KNaAg2C4N4 in P2/m, at 4 GPa; PET-OMat-S (machine-learned potential) (remark: without LO-TO splitting); maximum zone-center phonon frequency (no LO-TO splitting) 2190 cm^-1
orthorhombic TiSiC2 in Pmn21; PET-MAD-S 1.6 (machine-learned potential); G_Hill 90.88 GPa; Hill Young's modulus E_H 232.9 GPa; Poisson's ratio (Voigt–Reuss–Hill average) 0.281; polycrystalline longitudinal elastic wave velocity v_l 9.159 km s⁻¹; isotropic aggregate V_S 5.053 km s⁻¹; Debye temperature from elastic constants 739.3 K